## ordered BaTa$_{0.5}$Nb$_{0.5}$O$_3$ (Fm$\bar{3}$m, No. 225), Fe$_\text{Ta}$, 1/4 substitution
DFT-PBEsol results
remark: doubtful
density of states within about 0.4 eV of the Fermi level: 0.259 states/eV per atom
net spin moment of the cell: 2.498 μB